DFT results

Calculations on Cd₃HgSSe₃ [#160] with DFT (PBEsol) yield a volume of 27.4 Å³ per atom.